Calculated properties

formula, symmetry, system, theory, remark, result
"Si-Si bond rupture of Si(OH)₂-Si under attack by F⁻ (with NH₄⁺) in aqueous solution, on an edge of a ten-atom cage of silicon with H caps, as on a (100) face (cluster model)", -, "extra explicit H2O: 3, etchant: 1 mol/L, preassociated, mechanism: associative", ωB97M-V/SMD//B3LYP-D4, this method missed its lab check, electronic energy of the exit-channel complex relative to the separated-reactant asymptote -131.6 kJ mol⁻¹
hexagonal MoC, P-6m2, "Mo-site Sn, chemical potentials bounded by the elemental phases or spontaneous vacancy formation, competing compounds not considered", optB86b-vdW on r2SCAN geometries, not checked against measurements, heat of solution of bulk tin at the Mo-rich limit 5.35 eV; heat of solution of bulk tin at the C-rich limit 4.90 eV
H₂O(ads) → OH(ads) + H(ads) on Mo(321) at an I precoverage of 6.3 nm⁻², -, lateral cell area: 1.11 nm², harmonic transition-state theory on optB88-vdW//rev-vdW-DF2, the same calculation in rev-vdW-DF2 missed its lab check on clean surfaces' barriers; any barrier to entering the layer is left out, decadic logarithm of the reactive sticking coefficient at 300 °C in the absence of blocking by the layer -0.7
amorphous In-Ga-Zn oxide (In:Ga:Zn = 1:3:2), -, "In atom (bonded to 5 O; 3.44 Å from the defect) at an O vacancy (charge +2; the missing O was bonded to 1 In and 2 Ga; nearest metals Ga at 2.4 Å, In at 2.5 Å, Ga at 2.5 Å, Zn at 2.9 Å and Zn at 3.3 Å)", r²SCAN, "not checked against measurements; a learned potential made the glass; without the cell's charged background, about 0.2 eV higher per unit of positive charge; with the core hole its sign may differ", "In 1s BE shift (initial state only) vs. mean In BE of the defect-free film -0.03 eV; ΔE_B(In 1s, initial state) with respect to the same site in the defect-free cell -0.04 eV"
single Fe atom adsorbed on Pd(100), -, -, RPBE, the same calculation in r2SCAN+rVV10 missed its lab check on metal adatoms; the slab's magnetism may be an artefact, energy of adsorption from the free atom (negative for stable adsorption) -4.069 eV
pristine TiN (100) facet, -, "Mo atom (bonded to O and 4 Cl, and to N of the surface) of intact adsorbed MoOCl4, surface coverage 0.86 nm⁻²", r2SCAN+rVV10, "partly dissociated, with a bond stretched by over 18%; may be in another magnetic state", Mo–O bond length 2.00 Å; shortest Mo–Cl bond length 2.33 Å; Mo-Cl bond length (max) 2.50 Å; interatomic distance of the Mo-N bond (adsorbate to substrate) 2.21 Å; perpendicular height above the outermost heavy atom of the adsorbate-free substrate 2.2 Å
bimolecular gas-phase exchange PtF₆ + In(CH₃)₃ → Pt(CH₃)F₅ + In(CH₃)₂F, -, -, ωB97X-D3(BJ), -, "bond length r(Pt–F) (reactant 1, reacting bond) 1.82 Å; Mayer bond order of the first reactant's reacting platinum–fluorine bond 0.93; Hirshfeld charge of Pt in the first reactant 1.05 e; length of the reacting In–C bond in the second reactant 2.15 Å; Mayer bond order of the second reactant's reacting indium–carbon bond 1.03; Hirshfeld charge on In in the second reactant 0.60 e"
TaAl3, I4/mmm, "(110) surface, D022 structure, 16.3 Å slab, with a stepped cut in a cell of 5.42 × 8.50 Å, for the Ta atom 1.27 Å below the outermost atom", r²SCAN, -, q_Bader -1.31 e; nearest Ta–Al separation 2.642 Å
an N vacancy near the interface of SiO2 on GaN(1-100), -, "1.8 Å into the GaN from interface 2, at a site bonded to 4 Ga", r²SCAN, one site in one model; the defect moves or rebonds away from this site; a charge may be bound only by the small cell; the same calculation in HSE06 missed its lab check, "ε(+3/+1) − E_VBM, GaN 0.53 eV"
Hf(NH3)CpCl3 adsorbed on Hf/N-terminated HfN(100), -, -, rev-vdW-DF2, "this method missed its lab check; an adsorbate's ring lies on the surface, and has nearly left its metal", "ΔE_form, energy zero set by solid Hf and CH₄, HCl, NH₃ and H₂ gases -4.05 eV"
"Pca2₁ ZrO₂ with 12.5% Tb on cation sites, compensated by vacancies on 3.12% of O sites", -, "at zero stress, single quasirandom Zr₂₈Tb₄O₆₂ supercell without domain walls, tensor axes: 1 long axis, 3 along P (P = 0 in fluorite)", LDA, not checked against measurements; a more distorted form of the stress-free polar phase is lower, stiffness matrix element C44 66 GPa; stiffness matrix element C55 66 GPa; stiffness matrix element C66 98 GPa
"fluorinated monoclinic ZrO2(-111), with 18.0 F per nm²", -, "top Zr atom (originally bonded to 6 F; already out on the surface, 6.4 Å from its lattice site) carrying 3 OiPr (the surface has 3 F fewer), in a rebuilt form of the surface, 1.33 nm² cell", r2SCAN+rVV10, "includes a rearrangement of the surface; the surface has many rebuilt forms, and lower ones may exist; the surface is metastable, as it has a lower form", "Bader atomic charge of Zr 2.66 e; summed ligand Bader charge -1.66 e; Δz(Zr), outward positive -1.19 Å; length of the shortest bond between Zr and a surface atom 2.17 Å; N_b(Zr–surface), remaining 3"